Simulation summary

polar orthorhombic (Pca2_1) HfO2, Sn on 3.12% of cation sites, uncompensated O vacancies on 3.12% of O sites, fully relaxed, single Hf31SnO62 SQS
functional: r²SCAN
remark: not checked against measurements
average low-frequency dielectric constant at constant strain: 22.3
mean high-frequency relative permittivity: 4.99
clamped static relative permittivity along a (long axis): 19.9
constant-strain static dielectric constant, b-axis component: 23.4
static k value along the polar c axis at fixed strain: 23.6